First-principles data

formula & space group & system & theory & remark & volume [Å³ per atom] \\
\hline
L21 TaCo2Al & - & - & optB88-vdW & - & 13.2 \\
Y2ScGa6 & P6/mmm & - & TM & doubtful: it relaxed to a cell whose proportions differ from the given one's by over 8% & 19.1 \\
ScPdP & No. 216 & - & r2SCAN & - & 17.8 \\
Ge4Si3C & No. 6 & (100) plane strained biaxially by -3.6% & SG4 & - & 17.4 \\
Cd4SnGeO8 & C2/m & - & r2SCAN & - & 13.3 \\
AgAlSiS4 & No. 82 & (001) plane strained biaxially by +0.5% & MACE-MPA-0 (machine-learned potential) & - & 22.5 \\
NbVW2 & No. 123 & - & r2SCAN & - & 15.6 \\
Lu2InS & No. 166 & - & r2SCAN & - & 23.0 \\
Ba2MgZnGe2 & No. 115 & - & r2SCAN & - & 27.5 \\
La2Al2Se & No. 166 & - & rSCAN & - & 26.9 \\
KLaSnF6 & No. 143 & - & PET-MAD-S 1.6 (machine-learned potential) & - & 15.6 \\
BePbSb2 & I-42d & -1% biaxial strain in the (100) plane & HSE06 & - & 28.6 \\
Rb2SF4Cl2 & No. 87 & - & r2SCAN & - & 24.2 \\
AuBGeO4 & No. 82 & - & PBEsol & - & 12.0 \\
HfTaCd & No. 129 & - & HSE12 & - & 20.6 \\
Cs2Na2Mg4AsP3 & No. 107 & - & LDA & - & 25.9 \\